Computed values

crystal, space group, theory, result
AgAuIn2Se4, I-42m, r²SCAN+rVV10, interband ε2 (3 eV) 4.0; interband ε2 (5 eV) 6.9
LaMg5Sb4, P-3m1, r²SCAN+rVV10, interband ε2 (0.5 eV) 5.1; interband ε2 (0.75 eV) 4.9; interband ε2 (1 eV) 2.2; interband ε2 (1.25 eV) 3.0; interband ε2 (1.5 eV) 1.6; interband ε2 (2 eV) 3.5
CaMo2Ge2C, P4/mmm, r2SCAN, interband ε2 (0.5 eV) 12; interband ε2 (0.75 eV) 18; interband ε2 (1 eV) 31; interband ε2 (1.25 eV) 27; interband ε2 (1.5 eV) 26; interband ε2 (2 eV) 22
Rh3PdGa4, Pmmm, r2SCAN, interband ε2 (0.5 eV) 42; interband ε2 (0.75 eV) 39; interband ε2 (1 eV) 25; interband ε2 (1.25 eV) 19; interband ε2 (1.5 eV) 15; interband ε2 (2 eV) 12